Cu2InAl3 [Fmm2], +0.75% shear strain between [001] and [010]
functional: PET-OMat-S (machine-learned potential)
energy relative to the unstrained cell: 0.045 meV/atom
shear stress: 0.143 GPa

GdIrC4 [Pbam, orthorhombic]
functional: PBE+U
lattice constant a: 8.247 Å
lattice constant b: 11.91 Å
lattice constant c: 3.347 Å

HgZnS2 [P3m1]
functional: PBE
volume: 23.4 Å³/atom

TiNi3Al2 [P-3m1, trigonal]
functional: EAM (force field)
volume: 13.7 Å³/atom

FeCoNi2 [Pmm2, orthorhombic], (010) plane strained biaxially by +2.4%
functional: PBEsol
density of states within about 0.4 eV of the Fermi level: 0.876 states/eV per atom
spin polarisation near the Fermi level: -52.17 %
largest spin moment on one atom: 2.779 μB
mean in-plane stress, positive in tension: 6.077 GPa

NbPtSe2Te2 [P2/m, monoclinic]
functional: PBE+D3(BJ)
formation energy: -0.33 eV/atom

ordered Ga0.8In0.2N [R-3m, rhombohedral]
functional: MACE-MPA-0 (machine-learned potential)
bulk modulus: 196 GPa

ordered ZrS1.5Se0.5 [R3m, rhombohedral], in the unit cell of Mo2S3Se
functional: PBE+D3(BJ)
density of states within about 0.2 eV of the Fermi level: 0.593 states/eV per atom

magnesium oxide (MgO), two-dimensional crystal
functional: LDA
ionization potential: 5.45 eV

ScInAlN3 [I4mm, tetragonal], (001) plane strained biaxially by +1%
functional: PET-OMat-S (machine-learned potential)
volume: 11.3 Å³/atom

BST50 (BaSrTi2O6) [Cm, monoclinic], -1% [100] uniaxial strain
functional: PBEsol
lattice constant a: 5.539 Å
lattice constant b: 5.572 Å
lattice constant c: 7.965 Å
density: 5.630 g/cm³
mean distance to the nearest neighbour: 2.061 Å
shortest distance from Sr to its first shell of neighbours: 2.673 Å

Na4Ag4SeSTe2 [I4mm], +3.6% biaxial strain in the (001) plane
functional: r2SCAN
strain normal to the (001) plane: -3.197 %